Within r2SCAN with spin–orbit coupling, NbVMnNi9 (R3m) is found to have a MAE density of -0.16 MJ/m³ and a magnetocrystalline anisotropy (MCA) of -0.13 meV per magnetic atom. Within r2SCAN with spin–orbit coupling, Fe$_{3}$N (C222$_{1}$) is found to have a MAE density of 1.41 MJ/m³ and a magnetocrystalline anisotropy (MCA) of 0.12 meV per magnetic atom. GaMn$_{2}$NaSe$_{4}$ (Pmn2$_{1}$) was studied in r2SCAN with spin–orbit coupling, where its MAE density equals 0.0049 MJ/m³ and its magnetocrystalline anisotropy (MCA) equals 0.0031 meV per magnetic atom. Within r2SCAN with spin–orbit coupling, perovskite CrTlO$_{3}$ is found to have a MAE density of 0.065 MJ/m³ and a magnetocrystalline anisotropy (MCA) of 0.023 meV per magnetic atom. Within r2SCAN with spin–orbit coupling, Ir$_{3}$Rh$_{5}$Co$_{2}$ (C2/m) is found to have a MAE density of 1.43 MJ/m³ and a magnetocrystalline anisotropy (MCA) of 0.60 meV per magnetic atom. Within r2SCAN with spin–orbit coupling, Fe$_{2}$CrV (Cmm2) is found to have a MAE density of 0.38 MJ/m³ and a magnetocrystalline anisotropy (MCA) of 0.055 meV per magnetic atom. Within r2SCAN with spin–orbit coupling, Ir$_{2}$RhCo$_{3}$ (P2$_{1}$/m) is found to have a MAE density of 5.13 MJ/m³, a magnetocrystalline anisotropy (MCA) of 0.82 meV per magnetic atom, a magnetic anisotropy field H$_{K}$ of 11 T, a magnetic hardness parameter κ of 2.07 and a theoretical limit of the magnetic energy product (BH)_max of 299 kJ/m³. Within r2SCAN with spin–orbit coupling, FeAgK$_{2}$Cl$_{6}$ (P2$_{1}$/c) is found to have a MAE density of 0.0052 MJ/m³ and a magnetocrystalline anisotropy (MCA) of 0.0079 meV per magnetic atom. Within r2SCAN with spin–orbit coupling, Pd$_{14}$NiSb (Amm2) is found to have a MAE density of 0.033 MJ/m³ and a magnetocrystalline anisotropy (MCA) of 0.049 meV per magnetic atom. Fe2CoB2 (P4/mbm) was studied in r2SCAN with spin–orbit coupling, where its MAE density equals 0.59 MJ/m³, its magnetocrystalline anisotropy (MCA) equals 0.053 meV per magnetic atom, its magnetic anisotropy field H$_{K}$ equals 0.88 T, its magnetic hardness parameter κ equals 0.51 and its theoretical limit of the magnetic energy product (BH)_max equals 557 kJ/m³. Ni4RhPt (P4/mmm) was studied in r2SCAN with spin–orbit coupling, where its MAE density equals 0.92 MJ/m³, its magnetocrystalline anisotropy (MCA) equals 0.083 meV per magnetic atom, its magnetic anisotropy field H$_{K}$ equals 3.2 T, its magnetic hardness parameter κ equals 1.49 and its theoretical limit of the magnetic energy product (BH)_max equals 104 kJ/m³. Within r2SCAN with spin–orbit coupling, V2MnFe (P4/mmm) is found to have a MAE density of 0.039 MJ/m³. Ga$_{2}$Co$_{3}$Mn$_{3}$ (Pmmm) was studied in r2SCAN with spin–orbit coupling, where its MAE density equals 0.15 MJ/m³, its magnetocrystalline anisotropy (MCA) equals 0.016 meV per magnetic atom, its magnetic anisotropy field H$_{K}$ equals 0.22 T, its magnetic hardness parameter κ equals 0.25 and its theoretical limit of the magnetic energy product (BH)_max equals 269 kJ/m³. MnN2S2 (P-1) was studied in r2SCAN with spin–orbit coupling, where its MAE density equals 0.065 MJ/m³ and its magnetocrystalline anisotropy (MCA) equals 0.038 meV per magnetic atom. Within r2SCAN with spin–orbit coupling, Pt$_{9}$Fe$_{2}$Ta (P4/mmm) is found to have a MAE density of 0.71 MJ/m³ and a magnetocrystalline anisotropy (MCA) of 0.40 meV per magnetic atom. Within r2SCAN with spin–orbit coupling, ScCo4Ga3 (P4/mmm) is found to have a MAE density of -0.25 MJ/m³ and a magnetocrystalline anisotropy (MCA) of -0.040 meV per magnetic atom. CuNi$_{3}$ (Cmmm) was studied in r2SCAN with spin–orbit coupling, where its MAE density equals 0.022 MJ/m³ and its magnetocrystalline anisotropy (MCA) equals 0.0020 meV per magnetic atom. NiFeScP$_{2}$ (I-4m2) was studied in r2SCAN with spin–orbit coupling, where its MAE density equals 0.18 MJ/m³, its magnetocrystalline anisotropy (MCA) equals 0.075 meV per magnetic atom, its magnetic anisotropy field H$_{K}$ equals 1.6 T, its magnetic hardness parameter κ equals 1.65 and its theoretical limit of the magnetic energy product (BH)_max equals 17 kJ/m³. Within r2SCAN with spin–orbit coupling, Ni2In-type GaNiMn is found to have a MAE density of 0.78 MJ/m³, a magnetocrystalline anisotropy (MCA) of 0.19 meV per magnetic atom, a magnetic anisotropy field H$_{K}$ of 1.7 T, a magnetic hardness parameter κ of 0.84 and a theoretical limit of the magnetic energy product (BH)_max of 279 kJ/m³. MnY4OS6 (P6_3mc, hexagonal) was studied in r2SCAN with spin–orbit coupling, where its MAE density equals -0.048 MJ/m³ and its magnetocrystalline anisotropy (MCA) equals -0.070 meV per magnetic atom. Within r2SCAN with spin–orbit coupling, Al$_{3}$FeZn$_{2}$O$_{8}$ (R-3m) is found to have a MAE density of 0.025 MJ/m³ and a magnetocrystalline anisotropy (MCA) of 0.021 meV per magnetic atom. PdCoSc$_{2}$ (P4/mmm) was studied in r2SCAN with spin–orbit coupling, where its MAE density equals 0.12 MJ/m³ and its magnetocrystalline anisotropy (MCA) equals 0.049 meV per magnetic atom. Within r2SCAN with spin–orbit coupling, Fe$_{3}$V$_{2}$Ti (P4/mmm) is found to have a MAE density of -0.059 MJ/m³ and a magnetocrystalline anisotropy (MCA) of -0.0058 meV per magnetic atom. Within r2SCAN with spin–orbit coupling, InMnRh$_{2}$ (Fm-3m) is found to have a MAE density of -0.11 MJ/m³ and a magnetocrystalline anisotropy (MCA) of -0.042 meV per magnetic atom. Within r2SCAN with spin–orbit coupling, Ni2RhSn (C2/m) is found to have a MAE density of 0.090 MJ/m³, a magnetocrystalline anisotropy (MCA) of 0.061 meV per magnetic atom, a magnetic anisotropy field H$_{K}$ of 1.1 T, a magnetic hardness parameter κ of 1.57 and a theoretical limit of the magnetic energy product (BH)_max of 9 kJ/m³. Within r2SCAN with spin–orbit coupling, FeAgBr$_{4}$ (P-42c) is found to have a MAE density of -0.0041 MJ/m³ and a magnetocrystalline anisotropy (MCA) of -0.0048 meV per magnetic atom. Within r2SCAN with spin–orbit coupling, MgCo6AsP3 (Amm2) is found to have a MAE density of 0.049 MJ/m³ and a magnetocrystalline anisotropy (MCA) of 0.0065 meV per magnetic atom. Within r2SCAN with spin–orbit coupling, Y2MnCo (Amm2) is found to have a MAE density of 0.066 MJ/m³ and a magnetocrystalline anisotropy (MCA) of 0.018 meV per magnetic atom. Within r2SCAN with spin–orbit coupling, Sr2PdIrO6 (C2/m) is found to have a MAE density of 2.48 MJ/m³ and a magnetocrystalline anisotropy (MCA) of 2.1 meV per magnetic atom. AlCo$_{5}$Sc$_{6}$ (Immm) was studied in r2SCAN with spin–orbit coupling, where its MAE density equals 0.016 MJ/m³ and its magnetocrystalline anisotropy (MCA) equals 0.0040 meV per magnetic atom. Within r2SCAN with spin–orbit coupling, BiCrGeO6 (P42nm) is found to have a MAE density of -0.11 MJ/m³ and a magnetocrystalline anisotropy (MCA) of -0.068 meV per magnetic atom. Within r2SCAN with spin–orbit coupling, Mn$_{2}$Ca$_{2}$Si$_{2}$C (I4/mmm) is found to have a MAE density of 0.010 MJ/m³ and a magnetocrystalline anisotropy (MCA) of 0.0038 meV per magnetic atom.